DFT results

- La4GePSe2 (space group P2/m): r²SCAN+rVV10 L* 59, CIE 1976 a* coordinate 1, b* -6, metric chroma C*$_{ab}$ 6